compound & symmetry & case & functional & remark & result \\
\hline
AgHg2GaSe4 & I-42m & Tl substituting for Hg, 1 in 8 & HSE06 & doubtful: it includes the strain energy of another functional's geometry & substitution energy E_sub 0.6 eV \\
PbTl₄Te₃ & I4/mcm, #140 & Sb at the Te position (SbTe) (10-fold site), x_Sb = 16.7% & optB88-vdW & doubtful: the moment doesn't fit the electron count, so bands are partly filled on this k-mesh & total magnetization of the cell 0.582 μB; largest local magnetic moment (spin contribution) 0.111 μB \\
Ni₂YSb₂ & P4/nmm, #129 & - & r2SCAN & - & electronic density of states near the Fermi level (within about 0.2 eV) 0.398 states/eV per atom \\
TiNi4P2 & P42/mnm & (001) surface, 8.8 Å film & HISS & doubtful: it includes the strain energy of another functional's geometry & surface energy γ 2.1 J/m^2 \\
Pd₂LaCaAs₂ (112̄0) & P3̄m1, #164 & 4.3 Å thick film & r2SCAN & - & E_vac − E_F 4.0 eV \\
Ag₃SiTe₄ (100) & I4̄2m, #121 & 15.4 Å thick film & HSE06 & - & computed bandgap 0.0 eV \\
SnGe₂Si₉ & Cm, #8 & neutral interstitial F atom (Fᵢ), cell size N_atoms = 36 & r2SCAN & - & maximum displacement of a host atom from its unrelaxed position 0.852 Å \\
Sn₂CoFeCu & Pmma, #51 & - & PET-OMat-S (machine-learned potential) & - & G_VRH 58.66 GPa; Hill-averaged Young's modulus 146.2 GPa; Γ-point frequency of the computational cell's topmost phonon branch 276.8 cm⁻¹; Poisson's ratio (Hill) 0.246; polycrystalline longitudinal elastic wave velocity v_l 4.456 km s⁻¹; transverse acoustic velocity v_T in polycrystalline form 2.585 km s⁻¹ \\